Simulation summary

| crystal | space group | system | functional | remark | result |
|---|---|---|---|---|---|
| Rh | Fm-3m | sulfur atoms randomly occupying rhodium lattice sites, 12.0 defects per 100 lattice sites | r2SCAN on PBEsol geometries | many defects may have changed form on relaxing; not fully relaxed | rough share of the projected density of states at the Fermi level (on Rh) 98 %; rough share of the projected density of states at the Fermi level (on S) 2 % |
| Al | Fm-3m | cobalt atoms randomly occupying aluminum lattice sites, 12.0 defects per 100 lattice sites, initialized ferromagnetically | GGA-PBEsol | - | rough share of the projected density of states at the Fermi level (on Al) 37 %; rough share of the projected density of states at the Fermi level (on Co) 63 % |
| Ir | Fm-3m | copper atoms randomly occupying iridium lattice sites, 12.0 defects per 100 lattice sites | r2SCAN on PBEsol geometries | - | rough share of the projected density of states at the Fermi level (on Ir) 93 %; rough share of the projected density of states at the Fermi level (on Cu) 7 % |
| W | Im-3m | randomly placed Ga atoms on W sites, 3.0 per 100 lattice sites | r2SCAN on PBEsol geometries | - | rough share of the projected density of states at the Fermi level (on W) 99 %; rough share of the projected density of states at the Fermi level (on Ga) 1 % |
| amorphous Ru35Nb65 | - | melt-quenched | r2SCAN on PBEsol geometries | not fully relaxed; a learned potential made the glass | rough share of the projected density of states at the Fermi level (on Ru) 36 %; rough share of the projected density of states at the Fermi level (on Nb) 64 % |